{"formula": "gaseous GeOBr2", "case": "name: dibromooxogermanium", "xc": "binary-encounter-Bethe (BEB) theory on G0W0 levels//ωB97X-D3(BJ)", "remark": "not checked against measurements", "E(σ_max) for electron-impact ionization [eV]": 68}
{"formula": "Ge:Be (Fd-3m, [Be] = 6.8×10²⁰ cm⁻³, 1.56% of Ge sites)", "case": "neutral dopants in a periodic supercell, undoped r2SCAN lattice parameters, without SOC, CBM taken at L", "xc": "DFT-r2SCAN", "remark": "not checked against measurements", "Γ-valley energy relative to the conduction band minimum in the undoped host [eV]": -0.062, "Gamma-valley energy shift with respect to the CB edge due to doping [eV]": 0.058, "energy of the Δ valley (0.81 of the way from Γ to X) above the conduction band minimum in the undoped host [eV]": 0.346, "doping-induced shift of the conduction band valley at 0.81 of the way from Γ to X relative to the band edge [eV]": -0.017}